Calculated properties

- L12 TaRh3 (Pm-3m): GGA-PBE DOS within ~0.2 eV of E_F 0.571 states/eV per atom, mean magnitude of the group velocity on the Fermi surface 5.029 10⁵ m/s